{"formula": "cubic MgO2", "case": "-1% biaxial strain parallel to (001)", "xc": "GGA-PBEsol", "remark": "without LO-TO splitting", "ω_max(Γ) [1/cm]": 913}
{"formula": "Ti2GaO", "sg": "R3m", "xc": "r²SCAN", "remark": "without LO-TO splitting", "ω_max(Γ) [1/cm]": 509}
{"formula": "RhMn2Ge", "sg": "P4/mmm, No. 123", "xc": "HSE03", "remark": "without LO-TO splitting", "ω_max(Γ) [1/cm]": 256}
{"formula": "antiperovskite SnBa3O", "sg": "Pm-3m, No. 221", "xc": "GGA-PBEsol", "remark": "without LO-TO splitting", "ω_max(Γ) [1/cm]": 163}
{"formula": "Al2GaPAs2", "sg": "P3m1, No. 156", "case": "at 2 GPa", "xc": "GGA-PBEsol", "remark": "without LO-TO splitting", "ω_max(Γ) [1/cm]": 433}
{"formula": "LaRh2Si2C", "sg": "I4/mmm", "xc": "HSE", "remark": "without LO-TO splitting", "ω_max(Γ) [1/cm]": 1050}
{"formula": "SnCoLa2", "sg": "R3m, No. 160", "xc": "r²SCAN", "remark": "without LO-TO splitting", "ω_max(Γ) [1/cm]": 182}
{"formula": "ZnHg3Te4", "sg": "Pm, No. 6", "case": "-1.2% strain applied along the [100] axis", "xc": "Stillinger-Weber (force field)", "remark": "without LO-TO splitting", "ω_max(Γ) [1/cm]": 256}
{"formula": "Al5PtRu4", "sg": "P4/mmm, No. 123", "xc": "r²SCAN", "remark": "without LO-TO splitting", "ω_max(Γ) [1/cm]": 357}
{"formula": "Zn6MgTe7", "sg": "R3m, No. 160", "xc": "r²SCAN", "remark": "without LO-TO splitting", "ω_max(Γ) [1/cm]": 291}
{"formula": "Zn3Ag2Pt", "sg": "P4/mmm, No. 123", "xc": "r²SCAN", "remark": "without LO-TO splitting", "ω_max(Γ) [1/cm]": 195}
{"formula": "MoZn3N4", "sg": "Pmn2_1, No. 31", "case": "biaxially strained by -3% in the (001) plane, cell otherwise fixed", "xc": "GGA-PBEsol", "remark": "without LO-TO splitting", "ω_max(Γ) [1/cm]": 870}